r²SCAN-L run on Ge2PtSe3S3 [Cm] (remark: doubtful: it includes the strain energy of another functional's geometry) finished: Ge2PtS6–Ge2PtSe6 mixing energy (C2/m endmembers as reference) = 14.98 meV atom⁻¹
SevenNet-0 (machine-learned potential) run on Ti4AuInC2 [P-6m2] finished: volume per atom = 14.8 Å^3/atom
PBEsol run on triclinic ordered AgIn0.5Al0.5SSe [P1] finished: lowest zone-centre optic mode frequency (negative when imaginary) = 28.27 cm^-1
HSE06 run on tetragonal Nb1 V2 W5 [I4/mmm] finished: near-Fermi-level density of states (DOS, window half-width ≈ 0.2 eV) = 0.491 states/eV per atom
optB86b-vdW run on TlGaSSe [C2/m], +1.5% uniaxial strain along [100] finished: calculated E_g^dir = 0.728 eV
r2SCAN run on IrNi [R-3m] finished: volume per atom = 12.6 Å^3/atom
SCAN run on hexagonal N1 W1 [P-62m], using the TaN cell parameters finished: near-Fermi-level density of states (DOS, window half-width ≈ 0.2 eV) = 0.912 states/eV per atom
r2SCAN run on LiLa2AuO2Te2 [P-4m2] finished: static dielectric constant κ = 20.6
PBEsol run on monoclinic Li2 Se3 Si1 [Cc] finished: calculated E_g^dir = 2.563 eV
Stillinger-Weber (force field) run on trigonal ordered Hg0.375Zn0.625S0.625Se0.375 [P3m1] finished: lowest zone-centre optic mode frequency (negative when imaginary) = 23.20 cm^-1
vdW-DF-C09 run on monoclinic Pb1 Sn2 Ta9 [C2/m] finished: volume per atom = 18.6 Å^3/atom
r²SCAN+SOC run on rhombohedral ordered ScSi1.5Ge0.5 [R-3m], using the Sc2Al3Ge cell parameters (remark: doubtful) finished: near-Fermi-level density of states (DOS, window half-width ≈ 0.2 eV) = 0.869 states/eV per atom